First-principles data

crystal & system & method & remark & mean initial-state O 1s core-level shift (CLS) in binding energy vs. the same atoms without the defect [eV] \\
\hline
InGaZnO₄ in the amorphous state & 12 O atoms (those within 4 Å of the defect) at an O vacancy holding one H (charge +1; as H on metal; the missing O was bonded to 3 In and 1 Ga; nearest metals Ga at 1.9 Å, In at 2.2 Å, In at 2.4 Å, In at 2.6 Å and Ga at 3.6 Å) & r2SCAN & not checked against measurements; a learned potential made the glass; without the cell's charged background, about 0.2 eV higher per unit of positive charge & 0.18 \\